First-principles data

orthorhombic ordered W₀.₅Mo₀.₅Se₂ (Pmma), atomically thin sheet, 4-layer by DFT-LDA -> electron affinity 4.3 eV
RhCu (P-6m2), (11-20) surface, 8.0 Å film by SevenNet-0 (machine-learned potential) -> surface energy 1.8 J/m²
monoclinic Hf₅N₅SO (Cm) by DFT-LDA -> density of states within about 0.4 eV of the Fermi level 0.112 states/eV per atom
W (Im-3m) by r2SCAN meta-GGA -> density of states within about 0.4 eV of the Fermi level 0.427 states/eV per atom, shear modulus (Hill average) 160.0 GPa, Young's modulus (Hill average) 411.5 GPa, elastic constant C11 551.7 GPa, elastic constant C12 204.3 GPa, elastic constant C44 151.5 GPa [experiment: shear modulus = 151.4 GPa (single crystal), Young's modulus = 407 GPa (wire), C11 = 523.27 GPa (bcc, single crystal, 300 K), C12 = 204.5 GPa (single crystal, 300 K, adiabatic), C44 = 151.4 GPa (bcc, single crystal, 298 K)]
InAs, (110) thin film, ≈11-Å-thick layer by PBE0@PBE -> electron affinity 3.8 eV
monoclinic ordered Zr₀.₅Ti₀.₅H₂ (C2/m), neutral C interstitial, 24 atoms per supercell, pure elements as reference by r2SCAN meta-GGA -> formation energy 1.6 eV
Ge2SSe (Pm), sheet, 2 layers by rev-vdW-DF2 (remark: doubtful) -> electron affinity 3.8 eV
trigonal MgZn₂Se₃(112̄0) surface (P3m1), 8.1-Å-thick slab by DFT (PBEsol) -> computed band gap 2.1 eV
monoclinic Mg₃ZnCd₂O₆ (Pm) by MACE-MPA-0 (machine-learned potential) -> formation energy -2.0 eV per atom
monoclinic CoNiAl₂(001) surface (P2₁), 18.3-Å-thick slab by r2SCAN meta-GGA -> work function 4.5 eV
tetragonal Cd₂HgTe₃(100) surface (I4̄m2), 9.4-Å-thick slab by r²SCAN+D4 -> electron affinity 4.1 eV
tetragonal CaCd₃Si (P4/nmm) by DFT (PBEsol) -> lattice constant a 6.154 Å, lattice constant c 5.906 Å, density 6.019 g/cm³, mean distance to the nearest neighbour 2.741 Å, mean distance from Si to its 5 nearest neighbours 2.655 Å
rock-salt ZnO(001) surface, 4.3-Å-thick slab by HSE06@PBE -> computed band gap 2.4 eV [experiment: bulk ZnO (P63mc): band gap = 3.2 eV (bulk)]
Cs3KCl4 (Im-3m) by DFT-LDA -> volume 30 Å³ per atom
rhombohedral GaS (R3m), atomically thin sheet, 2-layer by PET-MAD-S 1.6+D3(BJ) (machine-learned potential) -> cleavage energy 0.3 J/m²
trigonal Zn₃SeTe₂(112̄0) surface (P3m1), 8.4-Å-thick slab by HSE06@PBE -> ionization potential 5.9 eV